DFT results

DFT (r2SCAN) run on MgLa₂CoC (P4/mmm) finished: unit cell dimension a = 5.480 Å, c = 3.652 Å
DFT (r2SCAN) run on SrMg₆Sn₂ (P4/mmm), Sb_Sn, 1 in 8 finished: unit cell dimension a = 4.627 Å, c = 10.84 Å, mean dopant-site bond length (CN = 5) = 2.960 Å, relative change in volume per atom = 0.113 %
DFT (r2SCAN) run on LaIn₂BiTe₄ (P2/m), Sn_Bi, 1 in 4 finished: unit cell dimension a = 7.983 Å, cell length b = 4.560 Å, c = 8.193 Å, mean dopant-site bond length (CN = 6) = 3.228 Å, relative change in volume per atom = -1.778 %
DFT (PBEsol) run on V₄Ru₄Ir₅ (I4/m) finished: unit cell dimension a = 9.655 Å, c = 3.770 Å, volumetric mass density = 14.83 g/cm³, mean nearest-neighbour distance = 2.624 Å, smallest interatomic separation = 2.615 Å
DFT (r2SCAN) run on InGa₃Al₂N₆ (Pmm2), C_N (site 2 of 4), 1 in 12 finished: unit cell dimension a = 3.200 Å, cell length b = 9.720 Å, c = 4.545 Å, mean dopant-site bond length (CN = 4) = 2.001 Å, relative change in volume per atom = 1.056 %
DFT (r2SCAN) run on Y6Si2SbTe3 (P-1), In substituting for Si, 1 in 6 finished: unit cell dimension a = 4.295 Å, cell length b = 8.712 Å, c = 9.696 Å, mean dopant-site bond length (CN = 6) = 3.013 Å, relative change in volume per atom = 0.988 %
DFT (r2SCAN) run on AuSbO₂ (R3̄m) finished: unit cell dimension a = 3.612 Å, c = 18.29 Å, volumetric mass density = 8.455 g/cm³, mean nearest-neighbour distance = 2.099 Å, Sb–neighbour distance averaged over the 6 closest atoms = 2.323 Å
DFT (r2SCAN) run on AgCuZn₂ (I4̄m2) finished: unit cell dimension a = 3.724 Å, c = 8.112 Å, volumetric mass density = 8.921 g/cm³, mean nearest-neighbour distance = 2.633 Å, smallest interatomic separation = 2.633 Å
r2SCAN+D3(BJ) run on ordered GaSe₀.₂₅S₀.₇₅ (P6̄m2), Zn_Ga (site 4 of 4), 1 in 24 finished: unit cell dimension a = 3.635 Å, c = 30.94 Å, mean dopant-site bond length (CN = 4) = 2.353 Å, relative change in volume per atom = -0.748 %
DFT (r2SCAN) run on Ba₂Pt (R3̄m) finished: unit cell dimension a = 4.591 Å, c = 22.67 Å, volumetric mass density = 5.657 g/cm³, mean nearest-neighbour distance = 3.134 Å, smallest interatomic separation = 3.134 Å
DFT (r2SCAN) run on BeZnTe₂ (Cm), Al_Zn (site 2 of 2), 1 in 8 finished: unit cell dimension a = 13.67 Å, cell length b = 4.142 Å, c = 7.334 Å, mean dopant-site bond length (CN = 4) = 2.681 Å, relative change in volume per atom = 0.451 %
DFT (r2SCAN) run on Cs₂Mo₃As₃ (P6̄m2), Ge_As (site 2 of 2), 1 in 12 finished: unit cell dimension a = 10.85 Å, c = 4.455 Å, mean dopant-site bond length (CN = 4) = 2.646 Å, relative change in volume per atom = 0.242 %
DFT (r2SCAN) run on Au₄Sn₂Bi₃ (C2/m) finished: unit cell dimension a = 13.21 Å, cell length b = 4.235 Å, c = 8.863 Å, volumetric mass density = 12.13 g/cm³, mean nearest-neighbour distance = 2.829 Å, lattice parameter β (conventional cell) = 114.2 degrees
DFT (r2SCAN) run on Na₂HgSnSe₄ (I4̄), Ag_Hg, 1 in 4 finished: unit cell dimension a = 6.995 Å, c = 9.636 Å, mean dopant-site bond length (CN = 4) = 2.567 Å, relative change in volume per atom = -4.527 %
DFT (r2SCAN) run on In₂Al₆AsSb₇ (P3m1), P_Sb (site 6 of 7), 1 in 28 finished: unit cell dimension a = 4.366 Å, c = 28.76 Å, mean dopant-site bond length (CN = 4) = 2.518 Å, relative change in volume per atom = -1.070 %
DFT (r2SCAN) run on Cd₃HgS₃Se (Amm2), P_Se, 1 in 4 finished: unit cell dimension a = 4.157 Å, cell length b = 8.411 Å, c = 11.97 Å, mean dopant-site bond length (CN = 4) = 2.502 Å, relative change in volume per atom = -0.804 %
DFT (r2SCAN) run on CsCl-type PdIn, W_In, 1 in 16 finished: unit cell dimension a = 3.263 Å, mean dopant-site bond length (CN = 8) = 2.726 Å, relative change in volume per atom = -0.337 %
DFT (r2SCAN) run on BaGaAlS4 (P4/nbm) finished: unit cell dimension a = 7.812 Å, c = 5.945 Å, volumetric mass density = 3.316 g/cm³, mean nearest-neighbour distance = 2.411 Å, S–neighbour distance averaged over the 2 closest atoms = 2.276 Å
DFT (r2SCAN) run on MgCd2Zn3S6 (Cm) finished: unit cell dimension a = 14.61 Å, cell length b = 3.942 Å, c = 9.482 Å
DFT (PBEsol) run on SrZnCl₄ (C2/c), Cd_Zn, 1 in 4 finished: unit cell dimension a = 9.201 Å, cell length b = 14.24 Å, c = 6.505 Å, mean dopant-site bond length (CN = 4) = 2.464 Å, relative change in volume per atom = 2.028 %
DFT (r2SCAN) run on Sn₂Ge₂BSi₇ (Cm), far pair finished: unit cell dimension a = 13.49 Å, cell length b = 7.776 Å, c = 11.79 Å, shortest B···B pair distance d_min = 4.211 Å
DFT (r2SCAN) run on Nb₃CN₂ (P6̄m2), P_N (site 2 of 3), 1 in 16 finished: unit cell dimension a = 3.006 Å, c = 17.32 Å, mean dopant-site bond length (CN = 6) = 2.363 Å, relative change in volume per atom = 2.079 %
DFT (r2SCAN) run on TaNbGe (Pnma) finished: unit cell dimension a = 6.804 Å, cell length b = 3.541 Å, c = 8.478 Å
DFT (r2SCAN) run on RbCrCl₃ (P1̄) (remark: not the ground state) finished: unit cell dimension a = 6.345 Å, cell length b = 7.013 Å, c = 7.035 Å